Computed values

[HSE06 hybrid DFT] AlCuSeS (space group I2_12_12_1), substitutional N on the S site (N(S)) (remark: further charges may be stable): (-1/0) defect level above the top of the valence band = 0.58 eV, (-1/0) defect level below the bottom of the conduction band = 2.04 eV
[HSE06 hybrid DFT] BaSiN2 (space group Cmce), substitutional C on the N site (C(N)), site 8e at 0.25 0.4 0.25: (0/+1) defect level above the top of the valence band = 0.48 eV, (0/+1) defect level below the bottom of the conduction band = 3.65 eV, (-1/0) defect level above the top of the valence band = 1.42 eV, (-1/0) defect level below the bottom of the conduction band = 2.70 eV
[r2SCAN with HSE06 band edges] CaSrSi (space group Pnma), substitutional Li on the Sr site (Li(Sr)): (-1/0) defect level above the top of the valence band = 0.01 eV, (-1/0) defect level below the bottom of the conduction band = 0.84 eV
[HSE06 hybrid DFT] wurtzite AlN (space group P6_3mc), substitutional Mg on the Al site (Mg(Al)) (remark: further charges may be stable): (-1/0) defect level above the top of the valence band = 0.68 eV, (-1/0) defect level below the bottom of the conduction band = 4.92 eV [measured: AlN (P63mc): defect level above the valence band = 530 meV (for Mg, acceptor); AlN (wurtzite, P63mc): defect level above the valence band = 0.51 eV (for Mg, acceptor)]